r2SCAN predicts that Sc3BSb (Pm-3m) has a shear modulus of elasticity of 72.8 GPa, a Young modulus of 171 GPa, a transverse contraction ratio of 0.18, a crystal density of 4.48 g cm⁻³, a modulus of hydrostatic compression of 87.7 GPa and an A^U of 0.14.
r2SCAN predicts that Mg5LaCa2 (I4/mmm) has a shear modulus of elasticity of 17.3 GPa, a Young modulus of 43.9 GPa, a transverse contraction ratio of 0.26, a crystal density of 2.45 g cm⁻³, a modulus of hydrostatic compression of 31.1 GPa and an A^U of 2.0.
r2SCAN+rVV10 gives Pd2Ba3Sb4 (C2/m) a shear modulus of elasticity of 22.3 GPa, a Young modulus of 58.1 GPa, a transverse contraction ratio of 0.30, a crystal density of 6.79 g cm⁻³, a modulus of hydrostatic compression of 48.0 GPa and an A^U of 0.51.
r2SCAN gives Sn4IrRhMg2 (Amm2) a shear modulus of elasticity of 44.9 GPa, a Young modulus of 117 GPa, a transverse contraction ratio of 0.31, a crystal density of 8.34 g cm⁻³, a modulus of hydrostatic compression of 101 GPa and an A^U of 0.52.
r2SCAN gives Sr3BN3 (P4/mmm) a shear modulus of elasticity of 21.0 GPa, a Young modulus of 57.5 GPa, a transverse contraction ratio of 0.37, a crystal density of 4.27 g cm⁻³, a modulus of hydrostatic compression of 72.3 GPa and an A^U of 10.
r2SCAN gives Ru3TaSi2 (P4/mmm) a shear modulus of elasticity of 100 GPa, a Young modulus of 269 GPa, a transverse contraction ratio of 0.34, a crystal density of 11.1 g cm⁻³, a modulus of hydrostatic compression of 277 GPa and an A^U of 0.22.
In the lab, Zn2P2O7 (α, C2/c) shows a density of 4.13 g/cm³ (single crystal, X-ray density, X-ray diffraction). r2SCAN predicts that alpha-zinc pyrophosphate (C2/c) has a shear modulus of elasticity of 51.5 GPa, a Young modulus of 134 GPa, a transverse contraction ratio of 0.30, a crystal density of 4.16 g cm⁻³, a modulus of hydrostatic compression of 102 GPa and an A^U of 0.66.
r2SCAN+rVV10 gives C16H16Cl4N2O6U (P-1) a shear modulus of elasticity of 7.0 GPa, a Young modulus of 18.6 GPa, a transverse contraction ratio of 0.32, a crystal density of 2.24 g cm⁻³, a modulus of hydrostatic compression of 13.5 GPa and an A^U of 7.9.
r2SCAN predicts that Zn5Pt6Pd (Immm) has a shear modulus of elasticity of 65.0 GPa, a Young modulus of 176 GPa, a transverse contraction ratio of 0.35, a crystal density of 15.5 g cm⁻³, a modulus of hydrostatic compression of 200 GPa and an A^U of 0.83.
r2SCAN+rVV10 gives Ag2MgGeTe4 (I-42m) a shear modulus of elasticity of 13.1 GPa, a Young modulus of 35.8 GPa, a transverse contraction ratio of 0.37, a crystal density of 5.43 g cm⁻³, a modulus of hydrostatic compression of 44.9 GPa and an A^U of 0.83.
r2SCAN predicts that SrPd6As4 (P-6m2) has a shear modulus of elasticity of 28.5 GPa, a Young modulus of 79.6 GPa, a transverse contraction ratio of 0.40, a crystal density of 8.96 g cm⁻³, a modulus of hydrostatic compression of 127 GPa and an A^U of 0.09.
r2SCAN predicts that GaRhTa (P-62m) has a shear modulus of elasticity of 95.1 GPa, a Young modulus of 249 GPa, a transverse contraction ratio of 0.31, a crystal density of 12.9 g cm⁻³, a modulus of hydrostatic compression of 219 GPa and an A^U of 0.04.
Experiment gives MnY2S4 (orthorhombic, Cmcm) a density of 3.94 g/cm³. r2SCAN gives MnY2S4 (Fd-3m) a shear modulus of elasticity of 26.7 GPa, a Young modulus of 70.8 GPa, a transverse contraction ratio of 0.32, a crystal density of 3.52 g cm⁻³, a modulus of hydrostatic compression of 67.1 GPa and an A^U of 0.23.
r2SCAN predicts that Ag2Pd3Ba (P6/mmm) has a shear modulus of elasticity of 39.1 GPa, a Young modulus of 103 GPa, a transverse contraction ratio of 0.31, a crystal density of 9.10 g cm⁻³, a modulus of hydrostatic compression of 91.2 GPa and an A^U of 0.15.
r2SCAN predicts that Sc3Ir4Al (Pmmm) has a shear modulus of elasticity of 95.8 GPa, a Young modulus of 247 GPa, a transverse contraction ratio of 0.29, a crystal density of 12.3 g cm⁻³, a modulus of hydrostatic compression of 194 GPa and an A^U of 0.05.
r2SCAN gives filled β-Mn-type Pt2Mo3N a shear modulus of elasticity of 141 GPa, a Young modulus of 368 GPa, a transverse contraction ratio of 0.31, a crystal density of 14.3 g cm⁻³, a modulus of hydrostatic compression of 318 GPa and an A^U of 0.01.